Compound, Case, Functional, Remark, ΔHr at 298 K [eV]
"conversion of one Ru(CH2CHCHCH2)(CO)3(g) with 11 O3(g) to Ru(s), releasing 7 CO2(g), 3 H2(g) and 11 O2(g)", -, ωB97M-V with measured sublimation enthalpies, this method missed its lab check, -45.22
the reaction MoO2Br2(g) + 4 BH3(g) → Mo(s) + 2 BH2Br(g) + 2 BH2OH(g) + H2(g), -, CCSD(T) with measured sublimation enthalpies, -, -4.85
reaction Ir(EtCp)(cod)(g) + 39/2 H2(g) → Ir(s) + 15 CH4(g), "cod: 1,5-cyclooctadiene", ωB97M-V with measured sublimation enthalpies, this method missed its lab check, -13.89
reaction MoBr4(gas) + 8 SiH2I2(gas) ⟶ MoSi2(solid) + 4 SiI4(gas) + 2 SiBr2(gas) + 8 H2(gas), -, CCSD(T) with measured sublimation enthalpies and rev-vdW-DF2's formation energy of the solid, -, -2.06
reaction Ta(N(CH3)2)5(g) + 3/2 [AlCl3]2(g) + 2 H2(g) → Al3Ta(s) + 5 CH3NCH2(g) + 9 HCl(g), -, ωB97M(2) with measured sublimation enthalpies and rev-vdW-DF2's formation energy of the solid, the same calculation in ωB97M-V missed its lab check, 16.77
net reaction Rh(CH2CHCH2)3(g) + 9O2(g) = Rh(s) + 9CO2(g) + (15/2)H2(g), -, ωB97M(2) with measured sublimation enthalpies, the same calculation in ωB97M-V missed its lab check, -38.34
reaction IrCp(CO)2(g) + Al(CH3)3(g) + H2(g) → IrAl(s) + CpH(g) + 1/3 C2H2(g) + 2 CO(g) + 7/3 CH4(g), -, CCSD(T) with measured sublimation enthalpies and rev-vdW-DF2's formation energy of the solid, -, -1.33
reaction TaI5(gas) + 13/8 Si2H6(gas) ⟶ TaSi2(solid) + 5/4 SiI4(gas) + 39/8 H2(gas), -, ωB97M-V with measured sublimation enthalpies and rev-vdW-DF2's formation energy of the solid, this method missed its lab check, -2.83
the reaction IrH(PF3)4(g) + 1/2 Si2Cl6(g) + H2(g) → IrSi(s) + 4 PF3(g) + 3 HCl(g), -, ωB97M-V with measured sublimation enthalpies and rev-vdW-DF2's formation energy of the solid, this method missed its lab check, 3.23
the reaction 4 AlH3(N(CH3)3)(g) + NiCp(NO)(g) → NiAl3(s) + AlCp(g) + 4 N(CH3)3(g) + 7/2 H2(g) + NH3(g) + H2O(g), -, ωB97M-V with measured sublimation enthalpies and rev-vdW-DF2's formation energy of the solid, this method missed its lab check, -4.99
reaction WCl5(gas) + 9/2 SiH3CH3(gas) ⟶ WSi2(solid) + 5/2 SiCl2(gas) + 27/4 H2(gas) + 9/2 CH3(gas), -, ωB97M-V with measured sublimation enthalpies and rev-vdW-DF2's formation energy of the solid, this method missed its lab check, 7.75
the reaction Ni(PF3)4(g) + 2 SiH3Cl(g) → NiSi(s) + 4 PF3(g) + SiCl2(g) + 3 H2(g), -, CCSD(T) with measured sublimation enthalpies and rev-vdW-DF2's formation energy of the solid, -, 2.04